PBE gives the (101) facet of CuO (P42/mmc) (10.3 Å thick) an electron work function of 5.48 eV. In the lab, CuO (tenorite, C2/c) shows a work function of 5.3 eV. PW91 predicts that a neutral Na vacancy in NaLi3H4 (Pm-3m) (32-atom cell) (remark: doubtful) has a net spin magnetization integrated over the cell of 0.000 μB and a maximum local spin moment of 0.000 μB. PBEsol predicts that a neutral native germanium interstitial in Hf2Ge (I4/mcm) (periodic cell with 24 atoms) has a density of states N(E) averaged over approximately EF ± 0.4 eV of 0.473 states/eV per atom. rVV10 gives sulfur-site nitrogen in Ge2SSe (Pmn21) (1 of 8 replaced) a substitution energy E_sub of 2.31 eV. r2SCAN gives the (010) surface of HfTiSe4 (Pc) (19.4 Å film) an electron affinity of 5.50 eV. PBE gives the (100) facet of Pd2TeSe3 (P21) (18.2 Å thick) an ionization potential (IP) of 4.73 eV. PBEsol gives the (100) facet of FeB-type TiSi (6.5 Å thick) an electron work function of 3.01 eV. PBE gives SnSiO4 (I41/amd) an elastic tensor component C44 of 77.30 GPa, a Hill-averaged Poisson ratio of 0.304, a speed of sound (longitudinal, polycrystalline) of 7.499 km/s, a transverse elastic wave velocity in the polycrystal of 3.979 km/s and a ΘD (elastic) of 595.1 K.